DFT results

formula & space group & system & method & result \\
\hline
Bi$_2$Mn$_4$O$_9$ (bismuth manganese oxide) & C2/c & - & r2SCAN & modulus of rigidity (G) 55 GPa; modulus of elasticity in tension 146 GPa \\
K2CoO3 & Cmcm & - & r2SCAN & modulus of rigidity (G) 18 GPa; modulus of elasticity in tension 48 GPa \\
TiVGaC (titanium vanadium gallium carbide) & P$\bar{3}$m1 & - & r2SCAN & modulus of rigidity (G) 129 GPa; modulus of elasticity in tension 309 GPa \\
CaScIO₆ & No. 163 & - & r2SCAN & modulus of rigidity (G) 51 GPa; modulus of elasticity in tension 130 GPa \\
KFe5O8 & P4332 & - & r2SCAN+U & modulus of rigidity (G) 70 GPa; modulus of elasticity in tension 186 GPa \\
ordered AlTa$_{0.25}$Nb$_{0.75}$O$_4$ & P2 & - & r2SCAN & modulus of rigidity (G) 124.1 GPa \\
K$_2$Li$_{10}$Ca$_7$B$_{48}$F$_{12}$ & P4/mmm & no spin & r2SCAN+rVV10 & modulus of rigidity (G) 60 GPa; modulus of elasticity in tension 151 GPa \\
CoMoN$_2$ (cobalt molybdenum nitride) & P6$_3$/mmc & - & PBEsol & modulus of rigidity (G) 186 GPa; modulus of elasticity in tension 474 GPa \\